m-Hf$_{0.5}$Zr$_{0.5}$O$_{2}$ (space group P21/c) with substitutional Gd at 12.5% and Ge at 6.25% of cation sites plus charge-compensating vacancies at 3.12% of O sites, stress-free, one quasi-random Hf13Zr13Gd4Ge2O62 cell by HSE (remark: not checked against measurements; 4f levels left out) -> calculated band gap (counting any defect levels) 5.25 eV
amorphous GeS$_{2}$ network, reaction Ge-S + HF → Ge-F + H-S of one molecule with one Ge-S bond, at one 2.25 Å bond picked for a low transition state, with the attacked Ge bonded to 4 S, and the leaving S to 2 Ge at an angle of 104° to the bond, with the molecule beside it, before it reacts by r²SCAN+rVV10 (remark: a learned potential made the glass; other bonds change too) -> partial charge of the attacked germanium from Bader analysis 1.35 e, atoms-in-molecules (AIM) net charge of the leaving sulfur -0.69 e, Bader charge of the molecule-derived F -0.80 e, q$_{Bader}$(transferred H) 0.73 e
the aqueous cleavage of the Si-Si bond of Si(BH3⁻)(SiH3)(OH)-SiH3 (a cluster model of silicon with boron) by OH⁻, 3 further explicit waters, etchant at 1 mol/L, associative path by DLPNO-CCSD(T)/CBS//B3LYP-D4 plus ωB97M-V/SMD solvation (remark: this method missed its lab check; the change with temperature is unreliable; continuum solvation is poor at so high a charge) -> log10 of the reaction rate per bond in 1/s from the Eyring equation at 80 °C with 1 M etchant -1.0
monoclinic Ga$_{2}$O$_{3}$, $\mathrm{W_{Ga}}$, on the Ga site with 6 O neighbours at a mean 2.00 Å, net spin 1 μB at charge +2 and 2 μB at charge +1 by HSE (remark: the host also self-traps holes; such energies were too low in their lab check) -> vertical emission energy for radiative capture of a hole by the defect in charge state +1 1.97 eV, E$_{opt}$ (vertical), hole photoionization to the valence band from charge +2 4.00 eV
the reaction SiClF* → SiCl* + F* on Si-terminated NbSi2(10-12) by r²SCAN+rVV10//rev-vdW-DF2 (remark: not checked against measurements) -> reaction energy relative to isolated adsorbed species, without coadsorbate interactions -0.47 eV
free-standing brookite TiO$_{2}$(210) slab with 2 cation layers, indexed on a 9.2 × 5.4 × 5.1 Å cell, bare by r²SCAN+rVV10 (remark: not checked against measurements) -> tensile (+) or compressive (−) surface stress along the cell's 5.12 Å axis -2.60 N/m, τ$_{⊥}$ (surface stress normal to the 5.12 Å cell edge, tension positive) 0.04 N/m, absolute shear surface stress along the 5.12 Å lattice vector 0.00 N/m
the aqueous cleavage of the Si-N bond of Si(NH2)2F-NHSiH3 (a cluster model of silicon nitride) by water (helped by H2PO4⁻), 3 further explicit waters, etchant at 1 mol/L, associative path by LC-ωPBE-D3(BJ)/SMD//B3LYP-D4 (remark: this method missed its lab check) -> free energy of the adduct INT4 relative to the isolated reactants at 25 °C -39.1 kJ/mol, Gibbs energy of the fifth transition state relative to the separated reactants (Si-O forms, 25 °C) -11.2 kJ/mol, G(fifth intermediate, adduct) − G(separated reactants) at 25 °C -25.6 kJ/mol, G$_{rel}$ of intermediate 6 (adduct, 25 °C, zero at isolated reactants) -50.1 kJ/mol, Gibbs energy of the seventh transition state relative to the separated reactants (H transfer, 25 °C) -43.2 kJ/mol, Gibbs free energy change ΔG from the free reactants to the 7th intermediate (adduct) at 25 °C -62.5 kJ/mol
the gas-phase ligand exchange ZrF4 + Al(C2H5)3 → Zr(C2H5)F3 + Al(C2H5)2F by CCSD(T)//ωB97X-D3(BJ) (remark: not checked against measurements) -> ΔH of reaction at 298 K 12.1 kJ/mol
initially clean InP(110) with 8.2 adsorbed HBr molecules per nm², reaction HBr(g) → HBr(surface, split or whole), 1.47 nm² cell by (RPA+rSE)@PBEsol//r²SCAN+rVV10 (remark: r2SCAN+rVV10 missed its lab check on metals; a rebuilt layer, which a real surface needn't reach) -> ΔE$_{r}$ averaged over coverage from 0 to this value -1.36 eV
pair of neutral Cl and Ti atoms in vacuum, lowest electronic state found by scalar-relativistic r²SCAN -> relative energy E$_{rel}$ of the second-lowest vs. the lowest electronic configuration found at 0.2 Å 0.71 eV, relative energy E$_{rel}$ of the second-lowest vs. the lowest electronic configuration found at 0.25 Å 0.43 eV, relative energy E$_{rel}$ of the second-lowest vs. the lowest electronic configuration found at 0.45 Å 0.19 eV, relative energy E$_{rel}$ of the second-lowest vs. the lowest electronic configuration found at 0.7 Å 0.09 eV, relative energy E$_{rel}$ of the second-lowest vs. the lowest electronic configuration found at 0.8 Å 0.19 eV, relative energy E$_{rel}$ of the second-lowest vs. the lowest electronic configuration found at 0.9 Å 0.77 eV
freestanding Hf$_{0.5}$Zr$_{0.5}$O$_{2}$ membrane with (210) faces and 5 cation layers, derived from the antipolar orthorhombic Pbca polymorph, indexed on a 10.0 × 5.2 × 5.1 Å cell, Hf and Zr in alternate planes, bare by r²SCAN+rVV10 (remark: not checked against measurements; the k-mesh can miss a band edge) -> E$_{vac}$ − E$_{VBM}$ at the surface with the higher E$_{vac}$ 5.56 eV, ionization energy of the surface with the lower vacuum level 5.37 eV, electron affinity E$_{ea}$ of the termination with the higher vacuum energy 1.97 eV, depth of the conduction band minimum below the lower of the two surface vacuum levels 1.78 eV, calculated band gap (counting any surface states) 3.59 eV
the reaction PO* → O* + P* on Ir(111) by harmonic transition-state theory on r²SCAN+rVV10//rev-vdW-DF2 (remark: the same calculation in rev-vdW-DF2 missed its lab check on barriers) -> lg(k$_{fwd}$/s⁻¹) at 200 °C -4.6, lg(k$_{fwd}$/s⁻¹) at 300 °C -1.6, lg(k$_{fwd}$/s⁻¹) at 400 °C 0.5, log10 of the reverse reaction rate per site in s⁻¹ at unit coverages and 300 °C 1.5
amorphous In-Ga-Zn-O (In:Ga:Zn = 4:1:1), O atom (neighbours In at 2.09 Å (which has 4 O), Zn at 2.22 Å (5 O), In at 2.22 Å (5 O), In at 2.28 Å (6 O)), defect-free, quenched sample 4, 1 eV broadening, energy scale calibrated to ZnO's measured peak by r²SCAN with a full core hole (remark: such values missed their lab check; a learned potential made the glass) -> leading-edge position of the O K-edge XAS at σ$_{abs}$ = 0.25 Mb 531.66 eV, E$_{centroid}$ (O K-edge XAS, 528–548 eV) 537.75 eV, O K-edge NEXAFS peak position (1st of 2) 533.8 eV, absorption peak position E$_{peak}$ at the O K edge (peak 2 of 2) 545.7 eV
Ge-I, $\mathrm{F_{i}}$, at the measured lattice, charge +1, atom: F with 2 Ge at 1.90 Å, part of the defect by r²SCAN -> F Bader charge q (ground state) -0.76 e
amorphous In-Ga-Zn oxide (In:Ga:Zn = 10:1:1), Zn atom (neighbours O at 2.05, 2.11, 2.12, 2.17 and 2.23 Å; H at 1.82 Å; nearest metal In at 2.89 Å; 1.82 Å from the defect) at interstitial H (charge -1; as H on metal; nearest metals Zn at 1.8 Å, In at 2.0 Å, In at 2.1 Å, Zn at 3.2 Å and In at 3.3 Å) by HSE06 ΔSCF on r²SCAN geometries (remark: not checked against measurements; a learned potential made the glass; usually not the lowest form at this charge; without the cell's charged background, about 0.2 eV higher per unit of positive charge) -> Zn 2p XPS binding energy shift vs. the mean over Zn atoms in the defect-free film 0.00 eV
(001)-oriented polar orthorhombic Hf$_{0.5}$Zr$_{0.5}$O$_{2}$ (space group Pca2_1) between short-circuited (110)-oriented tungsten electrodes, 8 cation planes thick, ordered alloy, bcc W strained to fit the film, abrupt single-domain model, polarization counted from cubic fluorite, with 1/2 O removed and 1/2 N added for each outermost cation at its top interface, polarized toward the top interface by RPBE on r²SCAN+rVV10 geometries (remark: not checked against measurements) -> change in electron barrier height at the top interface relative to the stoichiometric interface -0.62 eV